First-principles data

At the hybrid DFT (HSE06) level, LiNi5CoO8 in Immm, no. 71 shows a mean altermagnetic splitting in HSE06 of 0.032 eV. According to DFT (r2SCAN), Nb2MoZn6 in Cmc2_1, no. 36 has a volume of 14 Å³ per atom. At the DFT (r2SCAN) level, Cs3AuO(10-11) surface in P6_3/mmc, no. 194 shows a surface energy of 0.2 J/m². According to DFT (LDA), Y2BiSe in P63/mmc (compare: mixture) has a computed band gap in LDA of 0.00 eV. At the r²SCAN+rVV10 level, KCu2Cl4F in P-1, no. 2 shows a density of 3.31 g/cm³, an energy above competing phases of 30 meV/atom and a cohesive energy of 3.29 eV/atom. At the HSE06+D3 level, MnRuO3(SO4) in P-3, no. 147 shows a formation energy of -1.3 eV per atom. According to r²SCAN+rVV10, Pb3O2 in Pmmn, no. 59 has a volume of 22 Å³ per atom. At the DFT (r2SCAN) level, BaGa12O19 in P6_3mc, no. 186 shows a shear modulus of 87 GPa and a Young's modulus of 226 GPa. At the DFT-PBEsol level, ZrN in P63/mmc shows a bulk modulus of 245 GPa. When ZrN (Fm-3m) is measured, the bulk modulus is 248 GPa. At the r²SCAN+rVV10 level, Y2O2Se in I4/mmm, no. 139 shows a formation energy of -3.4 eV per atom. According to DFT (r2SCAN), CaMgGe in Pnma, no. 62 has a formation energy of -0.7 eV per atom. According to DFT (r2SCAN), beta-CoGa has a gain of a spin spiral over the lowest collinear order of 0.0 meV per magnetic atom, a twist of the spin spiral of 0 ° per nm and an angle from collinear of the spiral's nearest spins that turn of 0.00 °. At the DFT (r2SCAN) level, Th3Mo2Os5 in P-6m2, no. 187 shows a volume of 19 Å³ per atom. According to hybrid DFT (HSE06), AgAt in F-43m, no. 216 has a computed least direct gap of 1.43 eV. At the hybrid DFT (HSE06) level, Ca6Pd5RhF24 in Fmmm, no. 69 shows a computed band gap of 2.9 eV. According to DFT (r2SCAN), CuHgFeS3 in C2, no. 5 has a volume of 20 Å³ per atom.